Simulation summary

Au4Al (P213, No. 198), (0 0 1) surface, 10.4 Å thick film | N12 | DOS within ~0.2 eV of E_F: 0.293 states/eV per atom
Mg3Ga (Pm-3m, No. 221), (3 1 1) surface, 11.7 Å thick film | HISS | DOS within ~0.2 eV of E_F: 0.333 states/eV per atom
L12 Ni3Ge (Pm-3m) | WC | DOS within ~0.2 eV of E_F: 0.599 states/eV per atom | Fermi-surface average of v_F: 1.443 10⁵ m/s
MgTaGe, (001) film, about 14 Å thick (on the ordered crystal's own axes), with In for the outermost Mg | SOGGA | DOS within ~0.2 eV of E_F: 0.573 states/eV per atom
Ba2Sr3Pd (Immm), (100) surface, 8.8 Å film | r²SCAN | DOS within ~0.2 eV of E_F: 0.953 states/eV per atom
NiPS (P21/c, No. 14), (1 1 0) surface, 7.7 Å thick film | r²SCAN | DOS within ~0.2 eV of E_F: 0.417 states/eV per atom
V2RhGa (I4/mmm), (100) surface, 10.3 Å film | PBEsol | DOS within ~0.2 eV of E_F: 1.018 states/eV per atom
Co3Pt2Al (P4/mmm, No. 123), (1 0 1) surface, 10.4 Å thick film | r2SCAN+rVV10 | DOS within ~0.2 eV of E_F: 0.680 states/eV per atom | spin polarisation of the electronic states near the Fermi level: -48.61 % | largest atomic spin magnetic moment: 2.269 μ_B
BaAg4Sb2 (P42/mnm), (001) surface, 11.2 Å film | r2SCAN+SOC | DOS within ~0.2 eV of E_F: 0.216 states/eV per atom
NbW6Mo5 (Immm, No. 71), (0 0 1) surface, 13.4 Å thick film | BEEF-vdW (remark: doubtful) | DOS within ~0.2 eV of E_F: 0.660 states/eV per atom
SnSi4C3Ge2 (Imm2, No. 44), two-dimensional (2D) nanosheet, 2-layer slab | optB88-vdW | DOS within ~0.2 eV of E_F: 0.162 states/eV per atom
Zr5Mo (P4/mmm, No. 123), (1 0 1) surface, 12.7 Å thick film | SOGGA (remark: doubtful: the cells may differ in a second way, such as a distortion that only some of them made, so their differences needn't come from the stated change) | DOS within ~0.2 eV of E_F: 1.292 states/eV per atom
Ca2Pt2In (C2/c) | r2SCAN+SOC | DOS within ~0.2 eV of E_F: 0.356 states/eV per atom
Au4Ag (C2/m, No. 12), (1 1 0) surface, 3.4 Å thick film | HSE06 (remark: doubtful) | DOS within ~0.2 eV of E_F: 0.308 states/eV per atom
Y3Cu4Zn2 (C2/m, No. 12), (1 1 0) surface, 3.9 Å thick film | HISS | DOS within ~0.2 eV of E_F: 0.630 states/eV per atom
VNi (P4/mmm, No. 123), (1 1 0) surface, 10.6 Å thick film | optB86b-vdW | DOS within ~0.2 eV of E_F: 1.211 states/eV per atom
Sc4Co2Au (R-3m, No. 166) | LDA | DOS within ~0.2 eV of E_F: 0.582 states/eV per atom
LuCd, (110) slab, ~13 Å thick | HISS+SOC | DOS within ~0.2 eV of E_F: 0.547 states/eV per atom
Co3Ga2Ge2 (Immm, No. 71), (1 0 0) surface, 3.9 Å thick film | optB88-vdW | DOS within ~0.2 eV of E_F: 0.788 states/eV per atom
TiIr2Ga (I4/mmm), (100) surface, 8.1 Å film | WC (remark: doubtful) | DOS within ~0.2 eV of E_F: 0.656 states/eV per atom
Mg3Rh2NiIn3 (P-62m, No. 189) | r2SCAN+rVV10 (remark: doubtful: the k-mesh, or the interpolation on it, may be too coarse) | DOS within ~0.2 eV of E_F: 0.372 states/eV per atom
Zr4CSb2As, (11-20) slab, t ≈ 7 Å, outermost Sb atoms replaced with Sn | r²SCAN | DOS within ~0.2 eV of E_F: 0.734 states/eV per atom
kotulskite (PdTe) (P63/mmc, No. 194) | PBEsol | DOS within ~0.2 eV of E_F: 0.516 states/eV per atom | Fermi-surface average of v_F: 5.852 10⁵ m/s
MgPd8 (I4/mmm, No. 139), (1 0 0) surface, 8.3 Å thick film | r2SCAN+SOC | DOS within ~0.2 eV of E_F: 1.354 states/eV per atom
CaSc4Zn5 (P4/mmm, No. 123), (1 1 0) surface, 7.1 Å thick film | HSE06 | DOS within ~0.2 eV of E_F: 0.656 states/eV per atom
Mg5LaAg4 (P4/mmm, No. 123) | r2SCAN+D3(BJ)+SOC | DOS within ~0.2 eV of E_F: 0.470 states/eV per atom
Ti3Au5 (P4/mmm, No. 123), (1 1 0) surface, 9.6 Å thick film | PBEsol | DOS within ~0.2 eV of E_F: 0.897 states/eV per atom | spin polarisation of the electronic states near the Fermi level: 8.74 % | largest atomic spin magnetic moment: 0.873 μ_B
VNi3 (P63/mmc, No. 194) | r2SCAN+rVV10 | DOS within ~0.2 eV of E_F: 0.807 states/eV per atom
Mo2GaC, (10-10) slab, t ≈ 8 Å, outermost Ga atoms replaced with Al | PBEsol | DOS within ~0.2 eV of E_F: 0.798 states/eV per atom
YAuSi (P-6m2, No. 187), (11-20) surface, 10.7 Å thick film | r²SCAN | DOS within ~0.2 eV of E_F: 0.406 states/eV per atom
CaZrP2 (R3m, No. 160), (11-20) surface, 9.4 Å thick film | SOGGA | DOS within ~0.2 eV of E_F: 0.249 states/eV per atom
TiTaCu (P4/nmm, No. 129), (1 0 0) surface, 6.4 Å thick film | r2SCAN+D3(BJ) | DOS within ~0.2 eV of E_F: 0.923 states/eV per atom